First-principles data

r2SCAN run on GdLuSeS (R3m, no. 160) finished: bulk modulus = 90 GPa